First-principles data

r2SCAN run on TaRuFeAl(110) surface [F4̄3m, #216], thickness t = 8.5 Å finished: magnetic moment = 0.2 μ_B/atom
r2SCAN run on Ca2PdAu3Ga4 [C222], Ag substituting for Au (4-fold site), 1 in 9 finished: a-axis length = 6.027 Å, b-axis lattice constant = 6.080 Å, c-axis length = 10.82 Å, mean dopant–neighbour distance over the 4 closest atoms = 2.568 Å, atomic volume change ΔΩ/Ω0 = 0.021 %
PET-MAD-S 1.6+D3(BJ) (machine-learned potential) run on Ba₃Al₂Ge₄ [C2/m, #12] finished: bulk modulus B0 = 47 GPa
SOGGA run on Mo3Co3Al2 [R32], (10-10) surface, 10.0 Å film (remark: doubtful: it includes the strain energy of another functional's geometry) finished: specific surface energy = 2.6 J m⁻²